Co-Ag compound CoAg (P3̄m1, #164)
functional: GGA-PBEsol
density of states within about 0.2 eV of the Fermi level: 0.579 states/eV per atom
mean Fermi velocity: 4.807 10⁵ m/s
spin polarisation near the Fermi level: -47.66 %
shear modulus (Hill average): 55.82 GPa
Young's modulus (Hill average): 149.6 GPa
elastic constant C11: 257.3 GPa

titanium telluride Ti₂Te₃ (C2/m, #12), (100) facet, 6.0 Å thin film
functional: GGA-PBEsol
density of states within about 0.2 eV of the Fermi level: 0.997 states/eV per atom

Sc-Pd-In compound Sc₄PdIn₃ (P4/mmm, #123)
functional: GGA-PBEsol
density of states within about 0.2 eV of the Fermi level: 0.714 states/eV per atom

Ti-W compound Ti₃W (Cmcm, #63), (001) facet, 6.6 Å thin film
functional: vdW-DF-cx
density of states within about 0.2 eV of the Fermi level: 1.599 states/eV per atom

PtPd5 (C2/m), (010) surface, 4.1 Å film
functional: r²SCAN+SOC
density of states within about 0.2 eV of the Fermi level: 2.337 states/eV per atom

titanium manganese antimonide TiMnSb (Pnma, #62), (010) facet, 7.6 Å thin film
functional: BLYP
remark: doubtful
density of states within about 0.2 eV of the Fermi level: 0.600 states/eV per atom
spin polarisation near the Fermi level: -74.58 %
largest spin moment on one atom: 3.459 μB

Ti-Pt compound TiPt₄, film with its surfaces parallel to the (001) planes, approximately 14 Å thick, indexed in the ordered unit cell, with Ni on the outermost Pt sites
functional: HISS+SOC
density of states within about 0.2 eV of the Fermi level: 0.469 states/eV per atom

Ni-Cu-Zn compound NiCu₂Zn₃ (P3̄m1, #164), (101̄0) facet, 10.6 Å thin film
functional: BEEF-vdW
remark: doubtful
density of states within about 0.2 eV of the Fermi level: 0.376 states/eV per atom

Ag-Al compound AgAl₃ (P4/nmm, #129), (100) facet, 12.9 Å thin film
functional: GGA-PBEsol
remark: doubtful
density of states within about 0.2 eV of the Fermi level: 0.384 states/eV per atom

Mo-Ni compound MoNi₂, film with its surfaces parallel to the (001) planes, film thickness ca. 8 Å, {0001} surface in the underlying hexagonal setting, Pd substitution at the outermost Ni positions
functional: DFT-LDA
remark: doubtful: the average over energy may be far from the value at the Fermi level itself, and can even change the other way
density of states within about 0.2 eV of the Fermi level: 0.927 states/eV per atom

Ti-Au-Al compound TiAuAl, film with its surfaces parallel to the (112̄0) planes, thickness of about 9 Å, with substitution of the outermost Al by Ga
functional: DFT-LDA
density of states within about 0.2 eV of the Fermi level: 0.956 states/eV per atom

HfCu4Zn4 (I4/mmm)
functional: HSE06 hybrid DFT
density of states within about 0.2 eV of the Fermi level: 0.245 states/eV per atom